Computed values

R-type MoSe$_{2}$ homobilayer with AbA BcB stacking, stacking written from the bottom layer up, anion sites capitalized, field-effect doping with two symmetric gates, 300 K electronic temperature, no relaxation upon doping by rev-vdW-DF2 with spin-orbit coupling (remark: not checked against measurements) -> fraction of the added charge held by layer 1 from the bottom with the stack doped to 3×10¹³ holes per cm² 0.46, fraction of the added charge held by layer 2 from the bottom with the stack doped to 3×10¹³ holes per cm² 0.54, fraction of the added charge held by layer 1 from the bottom with the stack doped to 1×10¹³ holes per cm² 0.46, fraction of the added charge held by layer 2 from the bottom with the stack doped to 1×10¹³ holes per cm² 0.54, fraction of the added charge held by layer 1 from the bottom with the stack doped to 0.3×10¹³ holes per cm² 0.46, fraction of the added charge held by layer 2 from the bottom with the stack doped to 0.3×10¹³ holes per cm² 0.54
3-layer stack of H-MoTe2 in AbA BcB AbA stacking, stacking written from the bottom layer up, anion sites capitalized, field-effect doping with two symmetric gates, 300 K electronic temperature, no relaxation upon doping by rev-vdW-DF2 (remark: not checked against measurements) -> fraction of the added charge held by layer 1 from the bottom with the stack doped to 3×10¹³ holes per cm² 0.26, fraction of the added charge held by layer 2 from the bottom with the stack doped to 3×10¹³ holes per cm² 0.48, fraction of the added charge held by layer 3 from the bottom with the stack doped to 3×10¹³ holes per cm² 0.26, fraction of the added charge held by layer 1 from the bottom with the stack doped to 1×10¹³ holes per cm² 0.21, fraction of the added charge held by layer 2 from the bottom with the stack doped to 1×10¹³ holes per cm² 0.58, fraction of the added charge held by layer 3 from the bottom with the stack doped to 1×10¹³ holes per cm² 0.21
a 3-layer stack of WSe2 in AbA BcB AbA stacking, sites lettered from the bottom, anions in capitals, doped by two symmetric gates, carriers at 300 K, atoms held fixed by LDA (remark: not checked against measurements) -> fraction of the added charge held by layer 1 from the bottom with the stack doped to 3×10¹³ holes per cm² 0.22, fraction of the added charge held by layer 2 from the bottom with the stack doped to 3×10¹³ holes per cm² 0.57, fraction of the added charge held by layer 3 from the bottom with the stack doped to 3×10¹³ holes per cm² 0.22, fraction of the added charge held by layer 1 from the bottom with the stack doped to 1×10¹³ holes per cm² 0.20, fraction of the added charge held by layer 2 from the bottom with the stack doped to 1×10¹³ holes per cm² 0.60, fraction of the added charge held by layer 3 from the bottom with the stack doped to 1×10¹³ holes per cm² 0.20